GaAs/In0.25Al0.0625Ga0.6875As interface (substrate: GaAs(001))
functional: HSE06 with spin–orbit coupling
CBO (In0.25Al0.0625Ga0.6875As − GaAs): -0.179 eV
VBO (GaAs − In0.25Al0.0625Ga0.6875As): -0.070 eV
theoretical band gap of GaAs: 1.304 eV
theoretical band gap of In0.25Al0.0625Ga0.6875As: 1.055 eV

YGa6 on O-terminated diamond(001)
functional: DFT-r2SCAN
interfacial energy per unit area (γ_int): -4.43 J/m2

ML GaS/HfSiS interface
functional: r2SCAN+rVV10 with HSE06 band edges
remark: this method failed a lab check: a barrier's change between two contacts, against spectra
n-type barrier height: 1.198 eV
p-type barrier height: 2.077 eV

SrSn2As2(0001)/NdRhO3(011) interface
functional: r2SCAN+rVV10
remark: this method failed a lab check: work of separation
W_sep: 1.68 J/m2

NbSi2 on CdSe(000-1)
functional: DFT-r2SCAN
interfacial energy per unit area (γ_int): 1.52 J/m2

RhSi on Si(111), with S segregated at the interface
functional: DFT-r2SCAN
interfacial energy per unit area (γ_int): 0.89 J/m2

interface between crystalline MoPd and HfSiO4
functional: DFT-r2SCAN
remark: a learned potential made the glass; this method failed its lab check
metal gate effective work function: 4.586 eV

Hg0.5Zn0.5S/GaAs interface (substrate: GaAs(110))
functional: HSE06 with spin–orbit coupling
remark: this method failed a lab check: barrier for electrons
CBO (GaAs − Hg0.5Zn0.5S): 0.756 eV

RhSi on 3C-SiC(001)
functional: DFT-r2SCAN
interfacial energy per unit area (γ_int): 2.19 J/m2

R-3m RbHoO2(0001) on I41/a NbO2(100)
functional: r2SCAN+rVV10 with HSE06 band edges
remark: 4f levels left out
VBO (RbHoO2 − NbO2): 0.35 eV
CBO (RbHoO2 − NbO2): 3.90 eV

Pnma LaLuO3(100) on Pm-3m FeCo(110)
functional: r2SCAN+rVV10
remark: an idealized interface; this method failed its lab check
inverse interfacial capacitance density at fixed ionic positions: -0.3 m²/F
interface contribution to EOT (frozen ions): -0.1 Å

Zr3In on CdSe(000-1)
functional: r2SCAN with HSE06 band edges
remark: this method failed its lab check
n-type barrier height: 0.20 eV
p-type barrier height: 1.21 eV

YZn(100)/InSiTe3(0001) interface
functional: r2SCAN+rVV10
remark: this method failed a lab check: work of separation
W_sep: 2.07 J/m2

F-43m ZnS(110) on F-43m GaP(110)
functional: DFT-HSE06
VBO (ZnS − GaP): -1.09 eV
experimental value: the interface of ZnS with GaP: valence band offset = 0.83 eV (GaP's edge is the higher)

Hf(10-10)/BaSe(100) interface
functional: r2SCAN+rVV10
shortest interatomic distance across the interface: 2.89 Å
interfacial dipole energy: 1.75 eV

R-3c AlF3(10-14) on F-43m AlP(110)
functional: r2SCAN+rVV10 with HSE06 band edges
VBO (AlF3 − AlP): -6.65 eV
CBO (AlF3 − AlP): 1.83 eV

P4/mmm FePt(101) on C2/c Y2SiO5(11-1)
functional: r2SCAN+rVV10 with HSE06 band edges
remark: this method failed a lab check: a barrier's change between two metals on one substrate
n-type barrier height: 2.83 eV
p-type barrier height: 3.73 eV

Co2MnSi(110)/Cu3TaS4(110) interface
functional: r2SCAN+rVV10
remark: this method failed a lab check: work of separation
W_sep: 1.62 J/m2

Zn0.625Cd0.375Te/GaSb interface (substrate: GaSb(110))
functional: HSE06 with spin–orbit coupling
VBO (Zn0.625Cd0.375Te − GaSb): -0.645 eV
theoretical band gap of Zn0.625Cd0.375Te: 1.626 eV
theoretical band gap of GaSb: 0.593 eV

SrGe on 3C-SiC(110)
functional: DFT-r2SCAN
interfacial energy per unit area (γ_int): 1.63 J/m2

baddeleyite-structured HfO2(−111) with an Al(111) overlayer
functional: r2SCAN+rVV10 with HSE06 band edges
n-type barrier height: 1.44 eV
experimental value: Al on HfO2: Schottky barrier for electrons = 2.3 eV (film, zero-field, Al/HfO2/SiO2/Si stack, internal photoemission)

ML SnS/ZrTe2 interface
functional: r2SCAN+rVV10 with HSE06 band edges
remark: this method failed a lab check: a barrier's change between two contacts, against spectra
n-type barrier height: 1.76 eV
p-type barrier height: 0.378 eV

OsO2 on 3C-SiC(001)
functional: r2SCAN with HSE06 band edges
remark: this method failed its lab check
n-type barrier height: 0.65 eV
p-type barrier height: 1.57 eV

MgSe(100)/PbBr2(001) interface
functional: r2SCAN+rVV10
W_sep: 0.37 J/m2
shortest interatomic distance across the interface: 2.73 Å
interfacial dipole energy: 0.11 eV

LaScO3(100) with a Ni(111) overlayer
functional: r2SCAN+rVV10
vertical distance across the interface: 1.68 Å

HfSi2 on 6H-SiC(0001)
functional: r2SCAN with HSE06 band edges
remark: this method failed its lab check
n-type barrier height: 1.08 eV
p-type barrier height: 1.83 eV

Cu2CdSiTe4(001)/HfS2(0001) interface
functional: r2SCAN+rVV10
W_sep: 0.31 J/m2
shortest interatomic distance across the interface: 2.31 Å
interfacial dipole energy: -0.47 eV

MoNi3 on AlGaN2(000-1)
functional: DFT-r2SCAN
interfacial energy per unit area (γ_int): 2.01 J/m2

AlInAs2(001) [zincblende (100)]/ZnSe(100) heterojunction, lattice match 2
functional: DFT-HSE06
remark: not checked against measurements
VBO (AlInAs2 − ZnSe): 0.51 eV
CBO (AlInAs2 − ZnSe): -0.43 eV

VRh3 on ZnO(10-10)
functional: DFT-r2SCAN
interfacial energy per unit area (γ_int): 1.57 J/m2

Li3P(10-11)/monoclinic HfO2(10-1) heterojunction
functional: r2SCAN+rVV10 with HSE06 band edges
VBO (Li3P − HfO2): 3.11 eV
CBO (Li3P − HfO2): -1.27 eV

W(110) on LaScO3(100) (orthorhombic perovskite structure)
functional: r2SCAN+rVV10 with HSE06 band edges
n-type barrier height: 1.58 eV